First-principles data

r²SCAN run on NiIr₃ (P6₃/mmc), (101̄0) face finished: WF = 5.22 eV
r²SCAN run on Co6GeSi (Pmmn), (011) surface finished: WF = 4.50 eV
r²SCAN run on Fe₄AlSi₃ (P4/mmm), (113) face, without spin polarization finished: WF = 4.56 eV
GGA-PBEsol run on Cs₅Nb₁₄O₂₀ (I4/mmm), (001) face finished: WF = 2.25 eV
GGA-PBEsol run on ZnTa₃S₆ (P2₁/m), (131̄) face finished: WF = 4.65 eV
r²SCAN+rVV10 run on Nb5S6F6 (C2/c), (001) surface finished: WF = 5.43 eV
r²SCAN run on Hf₆(CN₂)C₂N₃ (P3̄m1), (011̄2) face finished: WF = 3.18 eV
r²SCAN run on ThMnCu₄ (F4̄3m), (100) face finished: WF = 4.04 eV
r²SCAN run on ordered HfRu₂Sn₀.₅Si₀.₅ (P4/mmm), (113) face finished: WF = 4.07 eV
r²SCAN run on Ru₂PtGa₄ (I4/mmm), (105) face finished: WF = 4.73 eV
r²SCAN run on LiSn₂Te₃ (P4/mmm), (110) face finished: WF = 5.00 eV
r²SCAN run on YbPtCu₄ (F4̄3m), (100) face finished: WF = 4.60 eV
r²SCAN run on YPt₂Sn (P6₃/mmc), (101̄2) face finished: WF = 3.87 eV
r²SCAN+rVV10 run on Pt2Be (P-3m1), (0001) surface finished: WF = 4.92 eV
LDA run on Ni₃Ru₂Al₆ (Immm), (100) face, without spin polarization finished: WF = 4.98 eV
r²SCAN+rVV10 run on fcc Ca, (111) face finished: WF = 3.12 eV [experiment: Ca (Fm-3m): work function 2.8 eV (polycrystal, averaged literature data)]
GGA-PBEsol run on ScTi₅N₄ (Fddd), (010) face finished: WF = 2.67 eV
r²SCAN+D4 run on ScI₂ (P3̄m1), (0001) face finished: WF = 3.29 eV
r²SCAN run on TiCr₂ (Fd3̄m), (331) face, without spin polarization finished: WF = 3.79 eV
r²SCAN run on TiV₂N₃ (C2/m), (101̄) face finished: WF = 3.11 eV
r²SCAN run on Sr₂Ir₅Ga₂ (R3̄m), (101̄7) face finished: WF = 3.58 eV
r²SCAN run on ScZrCu₂As₃ (P2₁/m), (113̄) face finished: WF = 4.37 eV
r²SCAN run on MnGe (P63/mmc), (20-21) surface finished: WF = 4.41 eV
r²SCAN run on Ti6O2N (P-31m), (11-21) surface finished: WF = 4.02 eV